Calculated properties

Within TASK, a neutral S monovacancy (site 2 of 2) in Pb<sub>2</sub>CdS<sub>3</sub> (Immm, No. 71) (30-atom cell) is found to have a theoretical max. energy gap near E<sub>F</sub> of 0.520 eV and a theoretical electronic gap between occupied and empty levels of 0.520 eV.